Calculations on Sc3InAl2N6 (space group P3m1) with PET-OMAD-S (machine-learned potential) yield a shear modulus (Hill average) of 140.2 GPa, a Young's modulus (Hill average) of 345.2 GPa, an elastic constant C11 of 421.1 GPa, an elastic constant C12 of 125.7 GPa, an elastic constant C13 of 93.49 GPa and an elastic constant C33 of 457.2 GPa. Calculations on AgAlC2O6 (space group R-3) with MACE-MPA-0 (machine-learned potential) yield a shear modulus (Hill average) of 35.83 GPa, a Young's modulus (Hill average) of 94.26 GPa, an elastic constant C11 of 220.6 GPa, an elastic constant C12 of 73.29 GPa, an elastic constant C13 of 54.87 GPa and an elastic constant C33 of 75.94 GPa. Calculations on Li2PbGeTe4 (space group I-4) with SevenNet-0+D3(BJ) (machine-learned potential) yield a shear modulus (Hill average) of 2.80 GPa, a Young's modulus (Hill average) of 8.10 GPa, an elastic constant C11 of 26.95 GPa, an elastic constant C12 of 24.55 GPa, an elastic constant C13 of 24.21 GPa and an elastic constant C33 of 35.37 GPa. Calculations on F3P3Y4 (space group P2/m) with PBE yield a shear modulus (Hill average) of 24.09 GPa and a Young's modulus (Hill average) of 64.89 GPa.